First-principles data

DFT-HSE06 gives Sr₂MgPtO₆ (space group Fm3̄m, #225) a sizes of the largest moments within atomic spheres (Pt) of 0.65 μB and a sizes of the largest moments within atomic spheres (O) of 0.15 μB.